Simulation summary

Ge2SiC (space group P3m1), -1.5% biaxial strain in the (0001) plane
functional: DFT (PBE)
lattice strain Δd/d_0 of the (0001) planes: 0.593 %

NbW2TiS8 (space group P3m1), -2% (0001) biaxial strain
functional: PBE+D3(BJ)
lattice strain Δd/d_0 of the (0001) planes: 0.681 %

ordered In0.25Ga0.75Te (space group P3m1), -1.6% (0001) biaxial strain
functional: PBE+D3(BJ)
lattice strain Δd/d_0 of the (0001) planes: 1.111 %

ordered Sc0.5In0.5N (space group R-3m), -2% (0001) biaxial strain
functional: DFT (PBE)
lattice strain Δd/d_0 of the (0001) planes: 1.063 %

Bi6PbTe10 (space group R-3m), -1.5% (0001) biaxial strain
functional: PBE+D3(BJ)
lattice strain Δd/d_0 of the (0001) planes: 1.707 %

Hf2Zr2Ti3N7 (space group R3m), +0.75% biaxial strain in the (0001) plane
functional: DFT-LDA
lattice strain Δd/d_0 of the (0001) planes: -0.627 %

ordered Nb0.5Ta0.5N (space group P-6m2), -1.5% (0001) biaxial strain
functional: DFT (PBE)
lattice strain Δd/d_0 of the (0001) planes: 0.822 %

hexagonal LiI, -0.75% (0001) biaxial strain
functional: DFT (PBEsol)
lattice strain Δd/d_0 of the (0001) planes: 0.769 %